DFT results

α-cristobalite SiO2(101) with 4.9 single silanols per nm², etch step (*O)3Si(NH2) + HF(g) + H2O(g) → (*O)3SiF + H2O(g) + NH3(g) (HF replacing NH2, with H2O as the proton's relay), 1.63 nm² cell; RPBE//r2SCAN+rVV10 (remark: not checked against measurements; a proton is already shared or passed in the adsorbed state; other bonds change too); energy of co-adsorption of both molecules prior to reaction (exothermic negative): -0.99 eV